| Formula | Space group | Theory | Result |
|---|---|---|---|
| Ca2Cu3Mg2 | C2/m, monoclinic | r²SCAN | spectral reflectance R(λ) at 450 nm 58 %; spectral reflectance R(λ) at 550 nm 73 %; spectral reflectance R(λ) at 633 nm 77 %; spectral reflectance R(λ) at 650 nm 77 % |
| Cl4FU | I4/m, tetragonal | HSE | calculated band gap 3.62 eV |